Computed values

r2SCAN+rVV10 with HSE06 band edges gives the orthorhombic BaZnF₄(010)/tetragonal AgInS₂(110) heterointerface a valence offset (film less substrate) of -3.54 eV and a conduction offset (film less substrate) of 2.18 eV.

HSE06 predicts that the tetragonal CdZnTe₂(100) [zincblende (110)]/cubic GaSb(110) heterointerface (remark: not checked against measurements) has a valence offset (film less substrate) of -0.72 eV and a conduction offset (film less substrate) of 0.17 eV.

r2SCAN+rVV10 with HSE06 band edges predicts that the cubic ZrO₂(110)/orthorhombic Si₂CN₄(100) heterointerface has a valence offset (film less substrate) of -1.09 eV and a conduction offset (film less substrate) of -1.86 eV.

r2SCAN+rVV10 with HSE06 band edges predicts that the rhombohedral CdCN₂(01-12)/rhombohedral Bi₂Se₃(0001) heterointerface has a valence offset (film less substrate) of 0.44 eV.

r2SCAN+rVV10 with HSE06 band edges gives the rhombohedral InGaZnO₄(11-20)/orthorhombic PtO₂(110) heterointerface a valence offset (film less substrate) of -0.40 eV and a conduction offset (film less substrate) of 0.47 eV.

r2SCAN+rVV10 with HSE06 band edges gives the orthorhombic AgCd₂GaS₄(010)/trigonal CaMg₂As₂(10-11) heterointerface a valence offset (film less substrate) of -0.96 eV and a conduction offset (film less substrate) of -0.57 eV.

r2SCAN+rVV10 with HSE06 band edges gives the trigonal Ac₂O₃(01-11)/orthorhombic YCuS₂(101) heterointerface a valence offset (film less substrate) of -0.91 eV and a conduction offset (film less substrate) of 1.32 eV.

r2SCAN+rVV10 with HSE06 band edges gives the trigonal Sm₂O₂Se(01-11)/orthorhombic MgSiN₂(100) heterointerface (remark: 4f levels left out) a valence offset (film less substrate) of 1.18 eV and a conduction offset (film less substrate) of -1.44 eV.

r2SCAN+rVV10 with HSE06 band edges predicts that the cubic Si(110)/tetragonal Ga₂AsP(100) [zincblende (110)] heterointerface (remark: not checked against measurements) has a valence offset (film less substrate) of -0.07 eV and a conduction offset (film less substrate) of -0.71 eV.

r2SCAN+rVV10 with HSE06 band edges gives the cubic Li₃Sb(110)/cubic SrTiO₃(110) heterointerface a valence offset (film less substrate) of 3.30 eV and a conduction offset (film less substrate) of 0.99 eV.

r2SCAN+rVV10 with HSE06 band edges gives the tetragonal AlInAs₂(112) [zincblende (110)]/cubic InAs(110) heterointerface, lattice match 2 (remark: not checked against measurements) a valence offset (film less substrate) of -0.25 eV and a conduction offset (film less substrate) of 0.86 eV.

r2SCAN+rVV10 with HSE06 band edges predicts that the orthorhombic Te₂SO₇(010)/cubic YNiSb(100) heterointerface has a valence offset (film less substrate) of -4.23 eV and a conduction offset (film less substrate) of 0.19 eV.

r2SCAN+rVV10 with HSE06 band edges gives the cubic MgRh₂O₄(111)/trigonal HfS₂(0001) heterointerface a valence offset (film less substrate) of 0.39 eV and a conduction offset (film less substrate) of 1.66 eV.

r2SCAN+rVV10 with HSE06 band edges predicts that P42/n Ag4SiO4(111) on P-1 HfZrO4(101) [baddeleyite (-101)] has a valence offset (film less substrate) of 0.83 eV and a conduction offset (film less substrate) of -2.74 eV.

r2SCAN+rVV10 with HSE06 band edges gives the cubic K₂Pt(110)/tetragonal InGaAs₂(100) [zincblende (110)] heterointerface a valence offset (film less substrate) of -0.99 eV and a conduction offset (film less substrate) of 0.28 eV.

r2SCAN+rVV10 predicts that the cubic AlSb(110)/tetragonal AgAlTe₂(110) heterointerface (remark: not checked against measurements) has a valence offset (film less substrate) of 0.40 eV and a conduction offset (film less substrate) of 0.08 eV.

r2SCAN+rVV10 with HSE06 band edges predicts that the cubic Cs₂SnCl₆(100)/tetragonal SrMoO₄(001) heterointerface has a valence offset (film less substrate) of 0.79 eV and a conduction offset (film less substrate) of -0.47 eV.

r2SCAN+rVV10 with HSE06 band edges predicts that P63mc BeO(10-10) on Pnnm RuP2(101) has a valence offset (film less substrate) of -3.35 eV and a conduction offset (film less substrate) of 5.20 eV.

r2SCAN+rVV10 with HSE06 band edges predicts that Pnma YScO3(100) on Pnma GeSe(001) has a valence offset (film less substrate) of -2.56 eV and a conduction offset (film less substrate) of 2.41 eV.

r2SCAN+rVV10 with HSE06 band edges gives the orthorhombic AgCd₂GaS₄(110)/trigonal ZrS₂(0001) heterointerface a valence offset (film less substrate) of 0.47 eV and a conduction offset (film less substrate) of 1.02 eV.

r2SCAN+rVV10 with HSE06 band edges gives the cubic ZrOS(110)/cubic InSb(110) heterointerface a valence offset (film less substrate) of -2.22 eV and a conduction offset (film less substrate) of 1.17 eV.

r2SCAN+rVV10 with HSE06 band edges gives I41/amd Mg2NF(001) on P42/nmc ZrO2(001) a valence offset (film less substrate) of 3.93 eV and a conduction offset (film less substrate) of 1.91 eV.

r2SCAN+rVV10 with HSE06 band edges predicts that the monoclinic Pb₂O₃(100)/tetragonal CdZnTe₂(100) [zincblende (110)] heterointerface has a valence offset (film less substrate) of -1.89 eV and a conduction offset (film less substrate) of -1.43 eV.

r2SCAN+rVV10 with HSE06 band edges predicts that the hexagonal CdSe(10-10)/tetragonal HgCdTe₂(100) [zincblende (110)] heterointerface has a valence offset (film less substrate) of -0.65 eV and a conduction offset (film less substrate) of 0.38 eV.